| formula | space group | system | theory | remark | result |
|---|---|---|---|---|---|
| isolated neutral N–Cs atom pair | - | most stable electronic state found | scalar-relativistic r2SCAN | - | energy of the next electron configuration found above the lowest (0.3 Å apart) 0.93 eV; energy of the next electron configuration found above the lowest (0.6 Å apart) 0.17 eV; energy of the next electron configuration found above the lowest (0.7 Å apart) 0.92 eV; energy of the next electron configuration found above the lowest (1.8 Å apart) 0.58 eV; energy of the next electron configuration found above the lowest (2 Å apart) 0.51 eV; energy of the next electron configuration found above the lowest (2.2 Å apart) 0.68 eV |
| vacuum-separated ZrO2 (111) slab containing 5 cation planes and constructed from the non-centrosymmetric orthorhombic structure (space group Pca2_1) | - | polar c axis, OH⁻ groups added to the positive face and H⁺ ions to the negative face, 2 of each per 46 Å² surface cell | one-shot HSE06 on r2SCAN+rVV10 orbitals and geometries | not checked against measurements; sensitive to the arrangement of H | change in ionisation energy from the bare film (from the bulk band edge, mean of both faces) -1.69 eV |
| polar Pca2₁ HfO2 containing Be on 3.12% of cation sites together with compensating O-site vacancies on 1.56% of O sites | - | zero pressure, single Hf31BeO63 SQS realization, uniform (no nucleation or domain walls) switching via Pbcm with through-plane O displacement past the cations | r2SCAN | the same calculation in r2SCAN+rVV10 missed its lab check; real films switch at far lower fields | intrinsic coercive field from the path's steepest slope (forward) 25.7 MV/cm; intrinsic coercive field from the path's steepest slope (backward) 18.3 MV/cm |
| a-SiO2 with a surface OH coverage of 4.1 per nm² | - | reaction aniline → NHPh* + H* (by N-H scission, opening one of the surface's Si-O bonds), surface cell area 1.45 nm², p = 10 Pa | transition-state theory on HSE06-D3(BJ)//r2SCAN+rVV10 | r2SCAN+rVV10 missed its lab check on sticking probabilities; one patch of a glass that a learned potential made; the slab has a lower form; with estimated vibrations | log10 of the rate constant of the reaction from the adsorbed state in s⁻¹ (250 °C) -5.7 |
| Sn(NMe2)4 adsorbed on bare monoclinic HfO2(-111) | - | coverage 0.76 per nm², intact | rev-vdW-DF2//r2SCAN+rVV10 | not checked against measurements | adsorption energy (negative if bound) -2.78 eV |
| bare Ru(0001) | - | NH3 adsorbed, 1.01 nm² cell | transition-state theory on optB88-vdW//r2SCAN+rVV10 | not checked against measurements | Arrhenius activation energy of molecular desorption (250 °C) 1.03 eV; log10 of the rate constant of molecular desorption in s⁻¹ (150 °C) 3.2; log10 of the rate constant of molecular desorption in s⁻¹ (250 °C) 5.6; log10 of the rate constant of molecular desorption in s⁻¹ (350 °C) 7.1; log10 of the rate constant of molecular desorption in s⁻¹ (450 °C) 8.3 |
| organosilicate glass (SiCOH) with one methyl group to each Si (modelled as Si22C22O33H66) | - | reaction Si-O + NH3 → Si-NH2 + H-O of one molecule with one Si-O bond, at one 1.62 Å bond picked as typical, with the attacked Si bonded to 3 O and 1 C, and the leaving O to 2 Si at an angle of 150° to the bond | rev-vdW-DF2 on r2SCAN+rVV10 geometries | the same calculation in r2SCAN+rVV10 missed its lab check on reaction energies; the glass is a bond-switching model | reaction energy (from the free gas and the empty glass, negative if favourable) 0.33 eV |
| Hf(NEt2)4 adsorbed on amorphous Al2O3 with 7.2 OH per nm² | - | associative (non-dissociative) adsorption at 0.45 nm⁻² | rev-vdW-DF2//r2SCAN+rVV10 | not checked against measurements; one small patch, and a learned potential made the glass; the surface is metastable, as it has a lower form; at best metastable, as a reacted form is lower in r2SCAN+rVV10 | adsorption energy (negative if bound) -1.09 eV |
| the reaction Ta(CH3O)3(NH2)* → Ta(CH3O)3* + NH2* on N-terminated ε-TaN(10-11) | - | - | rev-vdW-DF2 | this method puts whole depositions too far uphill | reaction energy (each species adsorbed separately) -0.26 eV |
| gas-phase EI fragmentation AlH(AsH3) + e⁻ → [Al(AsH3)]⁺ + H + 2e⁻ | - | - | B2GP-PLYP-D3(BJ)//ωB97X-D3(BJ) | not checked against measurements; the neutral has a lower form | thermochemical threshold energy at 0 K 8.25 eV |
| amorphous InGaZnO4 with 6.9 OH per nm² | - | surface O atom (bonded to H and Ga, and to In of the adsorbate; 0.8 Å above the adsorbate-free surface's top heavy atom) beside intact adsorbed InCp, coverage 0.86 per nm² | HSE06 ΔSCF on r2SCAN+rVV10 geometries | its lab check passed, but had no case like this; one small patch, and a learned potential made the glass; the surface is metastable, as it has a lower form; partly dissociated, with a bond stretched by over 18% | core-level O 1s binding energy (from the vacuum level of the adsorbate-free surface, calibrated to one measured line) 536.36 eV; core-level O 1s binding-energy shift (relative to the substrate's own line) 1.82 eV |
| diamond cubic Si | Fd-3m, #227 | Cu in an interstitial position, charge +1, atom: Si with 4 Si at 2.35 to 2.40 Å and 1 Cu at 2.41 Å, 2.4 Å from the defect | PBEsol ΔSCF on r2SCAN geometries | such values missed their lab check; one k-point can split like atoms by about 0.3 eV; the frozen core may make Si's shifts 10 to 20% too large | core-level Si 2p binding-energy shift (relative to the perfect crystal) 0.47 eV |
| Al3Sc | Pm-3m, #221 | Ir on the Al site, element-rich limits at μ_i = μ_i(pure element) or where a vacancy formation energy reaches zero, other compounds neglected | RPBE on r2SCAN geometries | not checked against measurements | solution energy (Al-rich, Ir from bulk Ir) -1.26 eV; solution energy (Sc-rich, Ir from bulk Ir) -1.84 eV |
| clean (111) surface of copper | - | reaction SiH2I2 → SiH2I* + I* at a full inhibitor layer of aniline (bound by aniline → C6H6N* + ½ H2; 5.4 per nm²), less one molecule per cell,, 1.48 nm² supercell | optB88-vdW//r2SCAN+rVV10 | not checked against measurements; the top may be a constrained point on the way into the layer | transition-state energy (relative to the separated reactants) -0.14 eV |
| Si at the coincidence interface of Ir(111) with Si-terminated 3C-SiC(111) | - | one solute atom per 0.77 nm², matched at 4:3 surface cells, rotated by 30°, SiC strained by 1.9% and 1.9% | r2SCAN | not checked against measurements; an idealized interface, with no sites tried inside the SiC; the conductor would break within itself first; includes a transfer of charge that parted faces wouldn't have | free-surface segregation energy from a substitutional site in bulk Ir (negative if bound) (solute on the SiC fracture surface) -0.44 eV |
| an intermediate of the gas-phase ligand exchange IrCp(CO)2 + AlCl3 → IrCl(CO)2 + AlCpCl2 | - | singlet, with both the old and the new bonds | PBE0-D3(BJ)//ωB97X-D3(BJ) | not checked against measurements | enthalpy at 298 K relative to the separated reactants -24.9 kJ/mol |